r2SCAN with HSE06 band edges gives Cl on O's site in ScNbO4 in Pnc2 (site 4c at 0.19 0.21 0.29, in the growth that favours it most) (remark: further charges may be stable) a defect formation energy at the valence band maximum (q = +1) of -2.04 eV.
r2SCAN with HSE06 band edges predicts that O-site C in Tb$_{3}$ONSe$_{2}$ in C2/m (at the chemical potential limit most favorable to the defect) (remark: further charges may be stable) has a defect formation energy at the valence band maximum (q = +4) of -2.29 eV and a defect formation energy at the valence band maximum (q = +3) of -0.63 eV.
r2SCAN with HSE06 band edges gives the Al self-interstitial in GaAl$_{2}$N$_{3}$ in Cm (at the chemical potential limit most favorable to the defect) a defect formation energy at the valence band maximum (q = +3) of -0.12 eV, a defect formation energy at the valence band maximum (q = +2) of 2.76 eV, a defect formation energy at the valence band maximum (q = +1) of 5.18 eV and a defect formation energy at the valence band maximum (q = -1) of 13.80 eV.
r2SCAN+rVV10 with HSE06 band edges gives In-site Gd in InAsS$_{3}$ in Cmc2$_{1}$ (at the chemical potential limit most favorable to the defect) a defect formation energy at the valence band maximum (q = 0) of 0.74 eV, a defect formation energy at the valence band maximum (q = -1) of 2.51 eV and a defect formation energy at the valence band maximum (q = -2) of 3.57 eV.
r2SCAN+rVV10 with HSE06 band edges gives Ta-site Mn in Tl$_{3}$Cu$_{3}$Ta$_{2}$S$_{8}$ in C2 (at the chemical potential limit most favorable to the defect) a defect formation energy at the valence band maximum (q = 0) of 0.74 eV.
r2SCAN with HSE06 band edges predicts that Mo-site Nb in wolframite-type MgMoO$_{4}$ (at the chemical potential limit most favorable to the defect) has a defect formation energy at the valence band maximum (q = 0) of 1.84 eV and a defect formation energy at the valence band maximum (q = -1) of 2.97 eV.
r2SCAN with HSE06 band edges gives the N self-interstitial in ScAl$_{3}$N$_{4}$ in Cm (at the chemical potential limit most favorable to the defect) a defect formation energy at the valence band maximum (q = +3) of 0.59 eV and a defect formation energy at the valence band maximum (q = +2) of 1.00 eV.
r2SCAN with HSE06 band edges gives C on O's site in Ge2ON2 in Cmc21 (in equilibrium with the phases into which the crystal would decompose) a defect formation energy at the valence band maximum (q = +3) of 0.36 eV.
r2SCAN with HSE06 band edges gives Ba-site Sm in Ba$_{3}$P$_{6}$O$_{6}$N$_{8}$ in P$\bar{3}$ (Wyckoff position 1a at (0, 0, 0), chemical potentials set by the host's decomposition phases) a defect formation energy at the valence band maximum (q = +1) of -1.08 eV.
r2SCAN+rVV10 with HSE06 band edges predicts that O-site S in C$_{3}$H$_{12}$NNaO$_{8}$P$_{2}$ in P$\bar{1}$ (2i, frac. coords. 0.36 0.3 0.97, atomic μ fixed by the host's decomposition phases) (remark: further charges may be stable) has a defect formation energy at the valence band maximum (q = 0) of 0.41 eV.
r2SCAN with HSE06 band edges predicts that interstitial O in La3InO6 in Cmc21 (in the growth that favours it most) has a defect formation energy at the valence band maximum (q = +2) of 0.15 eV.
r2SCAN with HSE06 band edges gives K on Ba's site in BaDy2PdO5 in P4/mbm (in the growth that favours it most) (remark: further charges may be stable) a defect formation energy at the valence band maximum (q = 0) of 0.97 eV.
r2SCAN with HSE06 band edges predicts that F-site S in Ba$_{2}$WO$_{3}$F$_{4}$ in Cc (4a site, fractional coordinates 0.46, 0.17, 0.19, growth limit where the defect forms most readily) has a defect formation energy at the valence band maximum (q = +2) of -3.06 eV.
r2SCAN with HSE06 band edges gives Hf on Ba's site in BaHf(BO3)2 in R-3c (in the growth that favours it most) a defect formation energy at the valence band maximum (q = +1) of 0.31 eV.
r2SCAN with HSE06 band edges gives the Cd self-interstitial in CdZnO$_{2}$ in Pna2$_{1}$ (at the chemical potential limit most favorable to the defect) (remark: further charges may be stable) a defect formation energy at the valence band maximum (q = +2) of -1.55 eV, a defect formation energy at the valence band maximum (q = +1) of -0.01 eV and a defect formation energy at the valence band maximum (q = 0) of 1.57 eV.
r2SCAN with HSE06 band edges predicts that Sr-site Co in cubic perovskite SrSiO$_{3}$ (at the chemical potential limit most favorable to the defect) (remark: further charges may be stable) has a defect formation energy at the valence band maximum (q = +3) of 0.98 eV and a defect formation energy at the valence band maximum (q = +1) of 0.84 eV.
r2SCAN with HSE06 band edges predicts that Ba-site Ce in BaSiN$_{2}$ in Cmce (at the chemical potential limit most favorable to the defect) has a defect formation energy at the valence band maximum (q = +1) of -1.36 eV.
r2SCAN with HSE06 band edges predicts that Ge-site Al in TiGeO$_{4}$ in P2$_{1}$/c (at the chemical potential limit most favorable to the defect) has a defect formation energy at the valence band maximum (q = 0) of 1.55 eV and a defect formation energy at the valence band maximum (q = -1) of 1.87 eV.
r2SCAN with HSE06 band edges gives N-site C in YWN$_{3}$ in C2/c (Wyckoff position 8f (0.14, 0.5, 0.44), at the chemical potential limit most favorable to the defect) (remark: further charges may be stable) a defect formation energy at the valence band maximum (q = +2) of 0.28 eV.
r2SCAN+rVV10 with HSE06 band edges predicts that a W monovacancy in tungstenite (WS$_{2}$) in P6$_{3}$/mmc (at the chemical potential limit most favorable to the defect) has a defect formation energy at the valence band maximum (q = -2) of 5.42 eV, a defect formation energy at the valence band maximum (q = -3) of 7.01 eV and a defect formation energy at the valence band maximum (q = -4) of 9.06 eV.
r2SCAN with HSE06 band edges predicts that an As interstitial defect in bixbyite In$_{2}$O$_{3}$ in Ia$\bar{3}$ (at the chemical potential limit most favorable to the defect) has a defect formation energy at the valence band maximum (q = +2) of -0.80 eV and a defect formation energy at the valence band maximum (q = +1) of 1.69 eV.
r2SCAN with HSE06 band edges predicts that antisite Ba on the Zr sublattice in BaZrO$_{3}$ in I4/mcm (at the chemical potential limit most favorable to the defect) has a defect formation energy at the valence band maximum (q = +1) of 4.47 eV, a defect formation energy at the valence band maximum (q = 0) of 4.35 eV and a defect formation energy at the valence band maximum (q = -2) of 7.25 eV.
r2SCAN with HSE06 band edges gives a Cd monovacancy in CdSiP$_{2}$ in I$\bar{4}$2d (at the chemical potential limit most favorable to the defect) a defect formation energy at the valence band maximum (q = +1) of 2.94 eV, a defect formation energy at the valence band maximum (q = -1) of 3.06 eV and a defect formation energy at the valence band maximum (q = -2) of 3.68 eV.
r2SCAN with HSE06 band edges predicts that O-site Cl in Sr$_{4}$Bi$_{2}$O$_{9}$ in P2$_{1}$/c (Wyckoff 4e, x = 0.46, y = 0.03, z = 0.69, equilibrated with the competing phases the compound would decompose into) (remark: further charges may be stable) has a defect formation energy at the valence band maximum (q = +1) of 0.02 eV.
r2SCAN with HSE06 band edges predicts that the Ca self-interstitial in Ca$_{2}$B$_{6}$O$_{11}$ in P2$_{1}$/c (at the chemical potential limit most favorable to the defect) has a defect formation energy at the valence band maximum (q = +1) of 0.12 eV.
r2SCAN with HSE06 band edges predicts that Mg-site Cu in MgSO$_{4}$ in Cmcm (at the chemical potential limit most favorable to the defect) has a defect formation energy at the valence band maximum (q = +1) of -0.74 eV and a defect formation energy at the valence band maximum (q = 0) of 0.30 eV.
r2SCAN with HSE06 band edges predicts that Nb-site Ti in NbO(AsO$_{4}$) in P4/n (at the chemical potential limit most favorable to the defect) (remark: further charges may be stable) has a defect formation energy at the valence band maximum (q = +2) of -0.73 eV, a defect formation energy at the valence band maximum (q = 0) of 1.86 eV and a defect formation energy at the valence band maximum (q = -1) of 3.28 eV.
r2SCAN with HSE06 band edges predicts that vanadium-site Mo in zircon-type ScVO$_{4}$ in I4$_{1}$/amd (at the chemical potential limit most favorable to the defect) (remark: further charges may be stable) has a defect formation energy at the valence band maximum (q = +1) of -2.61 eV and a defect formation energy at the valence band maximum (q = 0) of 1.00 eV.
r2SCAN with HSE06 band edges gives the As self-interstitial in GeAs$_{2}$O$_{4}$ in P2$_{1}$/c (at the chemical potential limit most favorable to the defect) (remark: further charges may be stable) a defect formation energy at the valence band maximum (q = +2) of -0.19 eV.
r2SCAN with HSE06 band edges predicts that Mg-site Sc in rutile MgF$_{2}$ (at the chemical potential limit most favorable to the defect) has a defect formation energy at the valence band maximum (q = 0) of 1.09 eV.
r2SCAN with HSE06 band edges predicts that Al-site Ru in alpha-Al$_{2}$O$_{3}$ in R$\bar{3}$c (at the chemical potential limit most favorable to the defect) (remark: further charges may be stable) has a defect formation energy at the valence band maximum (q = +1) of -1.52 eV and a defect formation energy at the valence band maximum (q = 0) of 1.55 eV.
r2SCAN with HSE06 band edges predicts that a Hf monovacancy in La$_{2}$Hf$_{2}$O$_{7}$ pyrochlore (at the chemical potential limit most favorable to the defect) has a defect formation energy at the valence band maximum (q = +4) of 1.30 eV.